rhombohedral aluminum trifluoride, As_F by r²SCAN => d_min(As–F), q = +4 1.75 angstrom, As displacement from the ideal lattice site, charge state +4 1.16 angstrom, d_min(As–F), q = +3 1.80 angstrom, As displacement from the ideal lattice site, charge state +3 1.12 angstrom, d_min(As–F), q = +2 2.26 angstrom, As displacement from the ideal lattice site, charge state +2 1.30 angstrom